Computed values

HSE06 predicts that Sc4BS3 (space group Cmmm) has a computed band gap of 0.00 eV. r2SCAN gives YCu2Si2 (space group I4/mmm) a formation energy of -0.64 eV per atom. HSE06 gives BaMgO2 (space group P3121) (remark: without LO-TO splitting) a top zone-centre optical mode of 637 cm⁻¹. PBEsol predicts that VPtAl2 (space group P4/mmm) has a lowest optical-branch frequency at the BZ center (negative for an imaginary mode) of 124.2 cm⁻¹, a phonon-limited basal-plane resistivity at room temperature of 15.53 μΩ cm, a ρ_c (phonon-limited, 300 K) of 16.93 μΩ cm, an e-ph coupling constant of 0.244 and an electron mean free path (EMFP) at room temperature of 7.815 nm. HSE06 gives SrCdWMoO8 (space group I-4) a computed smallest direct gap of 4.396 eV. AM05 gives AgMn2GaSe4 (space group I-42m) (cell parameters taken from AgCd2GaSe4) a largest local magnetic moment (spin contribution) of 4.325 μB. PBEsol gives MgSc3Pd2 (space group P4/mmm) an elastic stiffness constant C33 of 84.04 GPa, an elastic stiffness constant C44 of 45.21 GPa, a polycrystalline Poisson's ratio ν (Hill average) of 0.298, a longitudinal sound velocity v_l (polycrystalline) of 4.900 km/s, a transverse sound velocity v_t of the polycrystalline aggregate of 2.630 km/s and a Debye temperature derived from elastic moduli of 327.8 K. r2SCAN predicts that InAl3Sb4 (space group Pmm2) has a ρ of 4.607 g/cc, an average nearest-neighbor distance of 2.691 angstrom, a cell parameter a of 4.432 angstrom, a b of 8.870 angstrom, a lattice parameter c of 6.261 angstrom and an average of the 4 shortest interatomic distances from the Sb site of 2.715 angstrom. r2SCAN gives LaBiO2Se (space group P21/m) (remark: without LO-TO splitting) a top zone-centre optical mode of 431 cm⁻¹. PBEsol predicts that RuPdNi2Si2 (space group P4mm) has a formation energy of -0.61 eV per atom. HSE06 gives RbAuO2 (space group Cmcm) a formation energy of -0.73 eV per atom. PBEsol gives α-quartz SiO2 (space group P3221) (+1% uniaxial strain along [0001]) a lowest optical-branch frequency at the BZ center (negative for an imaginary mode) of 118.3 cm⁻¹, an average κ_L at room temperature of 4.750 W m⁻¹ K⁻¹, an in-plane (⊥ c) lattice thermal conductivity at room temperature of 3.785 W m⁻¹ K⁻¹, a lattice thermal conductivity in the c direction at room temperature of 6.680 W m⁻¹ K⁻¹ and an average lattice thermal conductivity of the isotopically pure crystal at room temperature of 4.759 W m⁻¹ K⁻¹. Experiment gives unstrained SiO2 (low quartz, P3121) a thermal conductivity of 6.5 W/(m K) (single crystal, in the basal plane, 298 K). Experiment gives unstrained SiO2 (quartz, P3121) a thermal conductivity of 7.8 W/(m K) (polycrystalline average) and a thermal conductivity of 13 W/(m K) (single crystal, along c, 298 K).